compound	functional	shortest film–substrate distance [Å]	interfacial dipole shift [eV]
P6_3/mmc Os (0001)/R-3c Al2O3 (0001)	r2SCAN+rVV10	2.46	2.49